Simulation summary

Crystal	Symmetry	Method	Result
Fe5Rh3	Cmmm	r2SCAN	N_3d(E_F) of Fe in states/(eV·Fe atom) 0.29; N_4d(E_F) of Rh in states/(eV·Rh atom) 0.11
tetragonal Ag1 In4 Zn1	No. 123	r2SCAN	N_4d(E_F) of Ag in states/(eV·Ag atom) 0.054; N_3d(E_F) of Zn in states/(eV·Zn atom) 0.012; N_5s(E_F) of In in states/(eV·In atom) 0.11; N_5p(E_F) of In in states/(eV·In atom) 0.36
trigonal C1 Sb6 Ti10	No. 162	r2SCAN	N_3d(E_F) of Ti in states/(eV·Ti atom) 0.85; N_2p(E_F) of C in states/(eV·C atom) 0.021; N_5s(E_F) of Sb in states/(eV·Sb atom) 0.004; N_5p(E_F) of Sb in states/(eV·Sb atom) 0.048
monoclinic Au3 Ga2 Pd1	No. 12	r2SCAN	N_4d(E_F) of Pd in states/(eV·Pd atom) 0.19; N_5d(E_F) of Au in states/(eV·Au atom) 0.084; N_4s(E_F) of Ga in states/(eV·Ga atom) 0.11; N_4p(E_F) of Ga in states/(eV·Ga atom) 0.28
CaMgPt	P-62m	r2SCAN	N_3d(E_F) of Ca in states/(eV·Ca atom) 0.25; N_5d(E_F) of Pt in states/(eV·Pt atom) 0.11
orthorhombic Fr3 Mo1 S4	No. 59	r2SCAN+rVV10	N_4d(E_F) of Mo in states/(eV·Mo atom) 1.58; N_3p(E_F) of S in states/(eV·S atom) 0.33
tetragonal Ir5 Ni1 Rh4	No. 123	r2SCAN	N_3d(E_F) of Ni in states/(eV·Ni atom) 1.04; N_4d(E_F) of Rh in states/(eV·Rh atom) 0.99; N_5d(E_F) of Ir in states/(eV·Ir atom) 1.02
monoclinic Cr11 Mo5	No. 6	r2SCAN	N_4d(E_F) of Mo in states/(eV·Mo atom) 0.18; N_3d(E_F) of Cr in states/(eV·Cr atom) 0.17
rhombohedral Co16 V1 Y2	No. 160	r2SCAN	N_4d(E_F) of Y in states/(eV·Y atom) 0.57; N_3d(E_F) of V in states/(eV·V atom) 1.20; N_3d(E_F) of Co in states/(eV·Co atom) 0.82
trigonal S3 Sc1 Y2	No. 164	r2SCAN	N_4d(E_F) of Y in states/(eV·Y atom) 0.70; N_3d(E_F) of Sc in states/(eV·Sc atom) 1.01; N_3p(E_F) of S in states/(eV·S atom) 0.072
tetragonal Bi1 Sb1 Sc2 Ti2	No. 107	r2SCAN	N_3d(E_F) of Sc in states/(eV·Sc atom) 0.90; N_3d(E_F) of Ti in states/(eV·Ti atom) 0.83; N_6s(E_F) of Bi in states/(eV·Bi atom) 0.002; N_6p(E_F) of Bi in states/(eV·Bi atom) 0.055; N_5s(E_F) of Sb in states/(eV·Sb atom) 0.002; N_5p(E_F) of Sb in states/(eV·Sb atom) 0.054
rhombohedral Ag6 F12 Mn1	No. 148	r2SCAN+U	N_4d(E_F) of Ag in states/(eV·Ag atom) 0.84; N_3d(E_F) of Mn in states/(eV·Mn atom) 0.12; N_2p(E_F) of F in states/(eV·F atom) 0.18